According to r²SCAN ΔSCF on r²SCAN+rVV10 geometries, a surface Ir atom (bonded to 9 Ir, and to 2 C of the adsorbate; 0.2 Å above the adsorbate-free surface's top heavy atom) beside intact adsorbed CoCp2 on bare Ir(111) (coverage 0.98 per nm²) (remark: its lab check passed, but had no case like this; partly dissociated, with a bond stretched by over 18%; may be in another magnetic state) has an EB(Ir 4f7/2) (EF = 0, calibrated to one experimental line) of 60.67 eV, an Ir 4f7/2 chemical shift referenced to the substrate's own Ir 4f7/2 line of -0.14 eV, an initial-state contribution to the substrate-referenced iridium 4f7/2 binding-energy shift of -0.32 eV and a final-state contribution to the Ir 4f7/2 core-level shift relative to the substrate peak of 0.18 eV.